DFT-PBEsol gives W substituting for Ti (site 1 of 3) in NbTi5C6 in P-3m1 (1 in 20) an electronic DOS in a window of about ±0.4 eV centered on the Fermi energy of 0.257 states/eV per atom. DFT-HSE06 predicts that a neutral tantalum monovacancy in tantalum titanium oxide (Ta2TiO6) in P42/mnm, no. 136 (simulation box of 36 atoms) has an electronic DOS in a window of about ±0.4 eV centered on the Fermi energy of 0.069 states/eV per atom, a spin polarization near E_F of 26.52 %, a total spin magnetic moment of the cell of 3 μB and a maximum site-projected spin moment of 0.754 μB. DFT (LDA) predicts that a neutral Y vacancy (next to 2 Bi, 6 Mg and 6 Y) in Mg5Y6Bi in Immm (24-atom cell) has an electronic DOS in a window of about ±0.4 eV centered on the Fermi energy of 0.944 states/eV per atom. DFT-HSE06 predicts that magnesium replacing aluminum in Heusler AlCu2Ti (1 out of 8) has an electronic DOS in a window of about ±0.4 eV centered on the Fermi energy of 0.316 states/eV per atom. r2SCAN+SOC gives lead replacing tin in La9AlSn2 intermetallic in P4/mmm, no. 123 (1 out of 4) an electronic DOS in a window of about ±0.4 eV centered on the Fermi energy of 1.156 states/eV per atom. DFT-PBEsol gives barium calcium cobalt oxide (BaCaCo2O5) in P4/mmm, no. 123 an electronic DOS in a window of about ±0.4 eV centered on the Fermi energy of 0.755 states/eV per atom, a spin polarization near E_F of -57.80 % and a maximum site-projected spin moment of 1.388 μB. DFT (LDA) gives titanium replacing tungsten in tungsten boride (WB2) in R-3m, no. 166 (12.5% Ti-doped) an electronic DOS in a window of about ±0.4 eV centered on the Fermi energy of 0.269 states/eV per atom. DFT-PBEsol predicts that tantalum replacing manganese in MnSn2 intermetallic in I4/mcm, no. 140 (1 out of 8) has an electronic DOS in a window of about ±0.4 eV centered on the Fermi energy of 0.600 states/eV per atom, a spin polarization near E_F of -20.98 %, a total spin magnetic moment of the cell of 14.11 μB and a maximum site-projected spin moment of 2.637 μB. DFT-PBEsol predicts that silicon replacing phosphorus in O8P2RuSr in C2/m, no. 12 (1 out of 6) has an electronic DOS in a window of about ±0.4 eV centered on the Fermi energy of 0.229 states/eV per atom, a spin polarization near E_F of -55.65 %, a total spin magnetic moment of the cell of 6.992 μB and a maximum site-projected spin moment of 1.304 μB. BEEF-vdW gives cadmium replacing indium in ordered Hf0.5Zr0.5In0.5Al0.5 in P4mm, no. 99 (1 out of 8) an electronic DOS in a window of about ±0.4 eV centered on the Fermi energy of 0.683 states/eV per atom. vdW-DF-cx predicts that iridium at a substitutional site in Al in I4/mmm, no. 139 (6.25% Ir-doped) has an electronic DOS in a window of about ±0.4 eV centered on the Fermi energy of 0.400 states/eV per atom. DFT (LDA) gives B1 CZr an electronic DOS in a window of about ±0.4 eV centered on the Fermi energy of 0.164 states/eV per atom. DFT-r2SCAN predicts that niobium platinum germanide (NbPtGe) in P-6m2, no. 187 has an electronic DOS in a window of about ±0.4 eV centered on the Fermi energy of 0.629 states/eV per atom. WC gives La3Pt2In3 intermetallic in P-62m, no. 189 an electronic DOS in a window of about ±0.4 eV centered on the Fermi energy of 0.641 states/eV per atom. DFT-PBEsol predicts that gold replacing platinum in hafnium platinum germanide (Hf6PtGe2) in P31m, no. 157 (1 out of 6) has an electronic DOS in a window of about ±0.4 eV centered on the Fermi energy of 0.827 states/eV per atom. HISS predicts that Ti6Rh7Al16 in Fm-3m has an electronic DOS in a window of about ±0.4 eV centered on the Fermi energy of 0.376 states/eV per atom. rVV10 predicts that lead replacing indium in BiGe2InTe5 in P3m1, no. 156 (1 out of 4) has an electronic DOS in a window of about ±0.4 eV centered on the Fermi energy of 0.318 states/eV per atom. DFT-HSE06 predicts that Hf3Ta2Ga3 intermetallic in P-31m, no. 162 has an electronic DOS in a window of about ±0.4 eV centered on the Fermi energy of 0.350 states/eV per atom. DFT-r2SCAN gives AgRh5Co6Al4 intermetallic in Cm, no. 8 (remark: doubtful: it relaxed to a cell whose proportions differ from the given one's by over 8%) an electronic DOS in a window of about ±0.4 eV centered on the Fermi energy of 0.553 states/eV per atom, a spin polarization near E_F of -49.58 % and a maximum site-projected spin moment of 2.185 μB. DFT-r2SCAN predicts that Ti2PS2 in R-3m has an electronic DOS in a window of about ±0.4 eV centered on the Fermi energy of 0.431 states/eV per atom. r2SCAN+SOC predicts that neutral antisite calcium on the indium sublattice in CaIn3 intermetallic in P63/mmc, no. 194 (simulation box of 24 atoms) has an electronic DOS in a window of about ±0.4 eV centered on the Fermi energy of 0.485 states/eV per atom. DFT-PBEsol gives a neutral In vacancy (next to 2 Hg and 4 Te) in In4HgTe3 in P2/c (32-atom cell) an electronic DOS in a window of about ±0.4 eV centered on the Fermi energy of 0.369 states/eV per atom. DFT-PBEsol gives a neutral nickel monovacancy in VNiGa intermetallic in I4mm, no. 107 (simulation box of 27 atoms) an electronic DOS in a window of about ±0.4 eV centered on the Fermi energy of 0.790 states/eV per atom. DFT-PBEsol gives Rh7Co in Fm-3m (remark: not the ground state) an electronic DOS in a window of about ±0.4 eV centered on the Fermi energy of 1.369 states/eV per atom, a spin polarization near E_F of 1.06 % and a maximum site-projected spin moment of 1.868 μB.